Calculations on In3BiSe in P21/m, #11 with PET-OMAD-S (machine-learned potential) yield an enthalpy of formation of -0.13 eV/atom. Calculations on In5AsP3Sb in P1, #1 with r²SCAN yield an enthalpy of formation of -0.33 eV/atom. Calculations on Y3Sb2S in P-3m1, #164 with HSE (remark: doubtful: it includes the strain energy of another functional's geometry) yield an enthalpy of formation of -1.64 eV/atom. With GGA-PBEsol, we obtain for FePt5 in P-62m, #189 an enthalpy of formation of -0.07 eV/atom.